According to HSE06, the sulfur–lanthanum complex (S_O–La_Hf) in monoclinic hafnium(IV) oxide in P2₁/c (charge 0, spin 1/2, on the O site with 3 Hf at a mean 2.08 Å, about C1 symmetry, nucleus: Hf with 6 O at 2.04 to 2.24 Å and 1 S at 2.45 Å, 2.45 Å from the atom with the most spin) (remark: this charge is never the stable one; the isotropic part lacks core polarization) has a hafnium-177 hyperfine interaction tensor eigenvalue closest to zero of 2.50 MHz, an intermediate-magnitude principal value of the ¹⁷⁷Hf hyperfine tensor of 3.23 MHz and a ¹⁷⁷Hf HFC principal value Aii (greatest in magnitude) of 10.8 MHz.